Simulation summary

formula	space group	method	formation energy [eV atom⁻¹]
Be2HgSSe2	P3m1, #156	r²SCAN+D3(BJ)+SOC	-0.66